RPBE//rev-vdW-DF2 predicts that the reaction AlI3* → AlI2* + I* on Al-terminated θ-CuAl2(001) precovered with 2.2 Me-amd per nm² (1.83 nm² cell, Me-amd: N,N'-dimethylacetamidinate) (remark: the layer rearranges into a higher form than its reference, and a lower one may exist; the layer has a lower arrangement that the search missed) has an activation energy (Ea) relative to the adsorbed reactant state of 0.64 eV. TASK predicts that nitrogen substituting for oxygen together with added hydrogen near the amorphous Al2O3/amorphous InGaZnO4 interface (a-InGaZnO4 side of interface 2, d = 6.6 Å) (remark: one site in one model; a metastable level in HSE06; the glass itself may hold the carrier; the passivant doesn't stay bonded at the defect; includes a wider rearrangement of the stack; an unsure charge correction; its depth differs with its charge; the same calculation in HSE06 missed its lab check) has a defect level (+6/+5) above EV of a-InGaZnO4 of 2.23 eV and a defect level (+3/+2) above EV of a-InGaZnO4 of 0.00 eV.